First-principles data

Fe5Pt4Ni4 (space group No. 87) | BEEF-vdW | D(E) averaged from about 0.4 eV below to about 0.4 eV above EF 1.001 states/eV per atom | near-EF spin polarization -50.59 % | largest atomic spin magnetic moment 2.827 μ_B
C12H16Cl2AuN4O2 (space group No. 2), +0.8% equibiaxial strain in (001) | r2SCAN+D3(BJ) (remark: doubtful: the average over energy may be far from the value at the Fermi level itself, and can even change the other way) | D(E) averaged from about 0.4 eV below to about 0.4 eV above EF 0.074 states/eV per atom